Computed values

According to r2SCAN+rVV10 with HSE06 band edges, a S antisite on the Mo site in ordered MoSe1.5S0.5 (P3m1) (position 1a, x/a = 0, y/b = 0, z/c = 0) (remark: further charges may be stable) has a zero-phonon transition energy for hole capture by the q = -1 defect of 0.71 eV, a lattice relaxation energy for hole capture by the -1 charge state of 0.03 eV, a peak emission energy Eem for hole capture at charge -1 (if radiative) of 0.68 eV and a photoluminescence linewidth at 300 K for recombination of a valence-band hole with the defect in charge state -1 of 0.09 eV.
At the r2SCAN meta-GGA level, orthorhombic WP(100) (P termination above W) shows a work function Φ of 5.34 eV.
At the r2SCAN with HSE06 band edges level, interstitial S in perovskite SrHfS3 (Pnma) (remark: further charges may be stable) shows an E_ZPL (electron capture, initial charge +2) of 1.50 eV and a lattice reorganization energy λ (e⁻ capture, initial q = +2) of 1.54 eV.
At the r2SCAN with HSE06 band edges level, interstitial Ca in CaWO4 (I41/a) (at the allowed chemical potentials that minimize its formation energy) (remark: further charges may be stable) shows a ΔHf (EF = E_VBM + Eg/2) of 2.29 eV.
According to r2SCAN meta-GGA, Cu3NbSeS3(11-20) (R3m) (a half layer of Cu2S2 termination above CuNbSeS) has a surface energy of 0.65 J/m2.
At the r2SCAN+rVV10 with HSE06 band edges level, substitutional Hf on the Mo site in 2H-MoS2 (at the allowed chemical potentials that minimize its formation energy) shows a ΔHf (EF = E_VBM + Eg/2) of 1.28 eV.
According to r2SCAN with HSE06 band edges, interstitial H in CaAlTaO5 (C2/c) (in the growth that favours it most) has a formation energy at the VBM for charge state +1 of -2.40 eV and a formation energy at the VBM for charge state -1 of 6.38 eV.
At the r2SCAN meta-GGA level, the (100) surface of CrGa4 (Im-3m) (ending in Cr over 4 Ga) shows a work function Φ of 2.52 eV.